First-principles data

When a neutral Hf vacancy (site 1 of 2) in Hf2NbSiC4 [Pmc21] (32-atom cell) is calculated with mBEEF (remark: doubtful: the average over energy may be far from the value at the Fermi level itself, and can even change the other way), the density of states N(E) averaged over approximately E$_F$ ± 0.4 eV is 0.183 states/eV per atom.

We ran rMS-RPBEl on Na substituting for Li in KLi2LuSb2 [P-3m1] (1 in 18) and found that its theoretical largest energy gap near the Fermi level is 0.637 eV and its theoretical HOMO-LUMO gap is 0.637 eV.